Compound, Space group, Case, Method, Remark, Result, experiment
orthorhombic InAl3P3N, Pmm2, -, MS2, -, calculated electronic band gap 1.3 eV, -
monoclinic Au2SiSe3, Cc, -, LDA, -, ΔH_f 0.0 eV per atom, -
orthorhombic AgYS2, Amm2, -, r2SCAN, -, conduction-band effective mass 0.54 m_0, -
GaAlB2P4, P3m1, -, rVV10, -, conduction-band effective mass 0.41 m_0, -
cubic Fe6PtNi, Fm-3m, (110)-plane biaxial strain: +0.75%, PBEsol, -, density ρ 10.33 g/cm^3; mean nearest-neighbor separation 2.544 Å; shortest Ni nearest-neighbour distance 2.544 Å; maximum first-shell Ni–neighbour separation r_max 2.579 Å; strain perpendicular to the (110) plane -1.503 %, -
RhCu3Al6, P3m1, -, r2SCAN, -, ΔH_f -0.4 eV per atom, -
Mg5ZnSe3Te3, P3m1, -0.75% biaxial strain in the (11-20) plane, BLYP, -, volume per atom 31 Å³/atom, -
Mg3Al2O6, R3m, -, evGW@r²SCAN, -, calculated minimum vertical band gap 6.873 eV, -
hexagonal AuS, P6_3/mmc, -, r²SCAN+D3(BJ), -, DOS within ~0.2 eV of E_F 0.654 states/eV per atom; ⟨v_F⟩ 4.971 10⁵ m/s; ΔE relative to P21/c 371.5 meV per atom, -
tetragonal PbCdSn2Te4, I4/mmm, -, PBEsol, -, volume per atom 31 Å³/atom, -
trigonal Mg3Zn3Se5Te, P3m1, -, r2SCAN, -, conduction-band effective mass 0.17 m_0, -
monoclinic MgCdHg4S6, Cm, +1.6% axial strain in the [100] direction, GLLB-SC, -, calculated minimum vertical band gap 1.278 eV, -
scheelite-type SrMoO4, I41/a, at 4 GPa, HSE06, -, conduction-band effective mass 2.30 m_0, -
BaScRhO6, P312, -, BEEF-vdW, -, magnetic moment 0.2 μB per atom, -
C2H4P4, Cc, -, r²SCAN+D3(BJ)-ATM, -, conduction-band effective mass 1.53 m_0, -
orthorhombic H5AsCl2, Imm2, -, PBEsol+D3, -, bulk modulus 19 GPa, -
LuScMn4C4, F222, +2.4% biaxial strain in the (001) plane, PET-MAD-S 1.6 (machine-learned potential), -, strain energy E_s 12.03 meV per atom; average in-plane stress (tensile positive) 7.541 GPa, -
Cu6SnGe, P4/mmm, -, r2SCAN, -, ΔH_f 0.1 eV per atom, -
NbCo6Ni5, Cmmm, -, SevenNet-l3i5 (machine-learned potential), without LO-TO splitting, top zone-centre optical mode 296 cm-1, -
rhombohedral InB4N2As3, R3m, same cell size and shape as InB4N2P3, rev-vdW-DF2, -, DOS within ~0.2 eV of E_F 0.133 states/eV per atom, -
rhombohedral Al4As3Sb, R3m, +2% axial strain in the [0001] direction, LAK, -, volume per atom 26 Å³/atom, -
monoclinic Zn2LuSbO6, C2/m, -, AM05, -, calculated minimum vertical band gap 1.638 eV, -
cubic Mn3Si, Pm-3m, -, r²SCAN+rVV10, -, ΔH_f -0.2 eV per atom, Mn3Si (Fm-3m): formation enthalpy = -0.356 eV/atom (298 K)
monoclinic BaSrBi2O6, Cm, -, MS1, -, energy at which optical absorption first reaches 10 per micrometre 0.990 eV; optical reflectance for 589 nm light 11.67 %; refractive index at 589 nm 1.949; optical constant k at λ = 589 nm 0.361; refractive index at 193 nm 1.824; optical constant k at λ = 193 nm 1.287, -